Simulation summary

According to LDA, CaHe2TiF6 (space group Fm-3m) (remark: without LO-TO splitting) has an ω_max(Γ) of 670 1/cm.
According to PET-OMAD-S (machine-learned potential), Ag2ZnGeS2Te2 (space group Fmm2) has an atomic volume of 25.0 Å³ per atom.
At the MACE-MPA-0 (machine-learned potential) level, MoCu4 (space group R-3m) shows a ΔE_f of 0.16 eV atom⁻¹.
According to HISS, YPd5Te (space group P4/mmm) has a D(E) averaged from about 0.2 eV below to about 0.2 eV above E_F of 0.190 states/eV per atom.